Within r2SCAN with HSE06 band edges, the LaPt2/Ga2AsSb(110) interface (remark: this method failed its lab check) is found to have a Schottky barrier Φn of 0.09 eV and a Schottky barrier Φp of 0.32 eV.
Within r2SCAN+rVV10, Fm-3m CaTe(100) on Fm-3m CaF2(111) is found to have a W_sep of 0.50 J/m2, a smallest cross-interface atomic separation of 2.29 Å and an interface dipole of 0.81 eV.
Within r2SCAN+rVV10 with HSE06 band edges, the GeSe/GeH vdW heterojunction (remark: this method failed a lab check: barrier for holes) is found to have a VBO (GeH relative to GeSe) of -0.127 eV.
Within r2SCAN meta-GGA, Si covered by a-Zr0.6Ta0.4O2.2 (remark: a learned potential made the glass; this method failed its lab check) is found to have a density of the dielectric of 6.097 g/cc and a relative permittivity of the insulating film at optical frequencies of 4.300.
the NiSi/Si(111) interface, with segregated B was studied in r2SCAN with HSE06 band edges (remark: this method failed its lab check), where its Schottky barrier Φn equals 0.81 eV and its Schottky barrier Φp equals 0.31 eV.
Within r2SCAN meta-GGA, the Ti3Pd5/GaP(110) interface is found to have an interfacial energy of 0.41 J/m2.
cubic Ir(110) on orthorhombic GeSe(100) was studied in r2SCAN+rVV10 with HSE06 band edges (remark: this method failed a lab check: a barrier's change between two metals on one substrate), where its Schottky barrier Φn equals 0.56 eV and its Schottky barrier Φp equals 0.77 eV.
the IrSn/GaAs(100) interface was studied in r2SCAN with HSE06 band edges (remark: this method failed its lab check), where its Schottky barrier Φn equals 0.64 eV and its Schottky barrier Φp equals 0.59 eV.
Within HSE06 hybrid DFT, Ga impurity on the Si site at the interface between C54-phase TiSi2(311) and Si(111) (1.3·10¹⁴ at./cm²) (remark: an idealized interface; the same calculation in r2SCAN failed its lab check) is found to have a ΔφBn, doped minus clean interface of 0.19 eV.
Within r2SCAN meta-GGA, Zr3Hf on amorphous HfSiO4 (remark: a learned potential made the glass; this method failed a lab check: effective work function on HfO₂) is found to have an EWF of 3.980 eV.
crystalline CdMo on amorphous Al2O3 was studied in r2SCAN meta-GGA (remark: a learned potential made the glass), where its workfunction of the detached gate metal equals 3.887 eV and its unrelaxed Wad equals 1.354 J/m2.
orthorhombic SrCaSi(001) with a tetragonal TiAlN2(001) [rock salt (100)] overlayer was studied in r2SCAN+rVV10, where its smallest cross-interface atomic separation equals 2.66 Å and its interface dipole equals -0.36 eV.